DFT results

Within PET-OMat-S (machine-learned potential), Pd2AgSn (P4/mmm) (on the lattice of Pd2CuSn) is found to have an elastic stiffness c44 of 83.00 GPa, a polycrystalline Poisson's ratio ν (Hill average) of 0.363, a polycrystalline longitudinal elastic wave velocity vl of 4.787 km/s, a vt (polycrystal) of 2.217 km/s and a θD from elastic constants of 296.4 K.
ScCoNiGe2 (I-4m2) was studied in SevenNet-0 (machine-learned potential), where its elastic stiffness c44 equals 27.36 GPa, its polycrystalline Poisson's ratio ν (Hill average) equals 0.407, its polycrystalline longitudinal elastic wave velocity vl equals 4.969 km/s, its vt (polycrystal) equals 1.967 km/s and its θD from elastic constants equals 269.1 K.
Within PET-MAD-S 1.6 (machine-learned potential), Cd5SeTe4 (I-4) is found to have an elastic stiffness c44 of 18.77 GPa, a polycrystalline Poisson's ratio ν (Hill average) of 0.351, a polycrystalline longitudinal elastic wave velocity vl of 3.166 km/s, a vt (polycrystal) of 1.516 km/s and a θD from elastic constants of 156.8 K.
Within PET-MAD-S 1.6 (machine-learned potential), InAlS3 (P63/mmc) is found to have an elastic stiffness c44 of 43.11 GPa, a polycrystalline Poisson's ratio ν (Hill average) of 0.332, a polycrystalline longitudinal elastic wave velocity vl of 5.801 km/s, a vt (polycrystal) of 2.908 km/s and a θD from elastic constants of 353.9 K.
Ti3Te4 (R-3) was studied in PET-OMat-S (machine-learned potential), where its elastic stiffness c44 equals 13.27 GPa, its polycrystalline Poisson's ratio ν (Hill average) equals 0.303, its polycrystalline longitudinal elastic wave velocity vl equals 2.932 km/s, its vt (polycrystal) equals 1.559 km/s and its θD from elastic constants equals 169.3 K.
Within MACE-MPA-0 (machine-learned potential), O6SeY2 (I-42m) is found to have an elastic stiffness c44 of 3.27 GPa and a polycrystalline Poisson's ratio ν (Hill average) of 0.428.
O9Sc4Sr3 (R3) was studied in MACE-MPA-0 (machine-learned potential), where its elastic stiffness c44 equals 44.80 GPa, its polycrystalline Poisson's ratio ν (Hill average) equals 0.282, its polycrystalline longitudinal elastic wave velocity vl equals 6.953 km/s, its vt (polycrystal) equals 3.833 km/s and its θD from elastic constants equals 526.5 K.
CLiSc2Sn (P4/mmm) was studied in PET-OMAD-S (machine-learned potential), where its elastic stiffness c44 equals 49.90 GPa, its polycrystalline Poisson's ratio ν (Hill average) equals 0.218, its polycrystalline longitudinal elastic wave velocity vl equals 5.978 km/s, its vt (polycrystal) equals 3.589 km/s and its θD from elastic constants equals 459.9 K.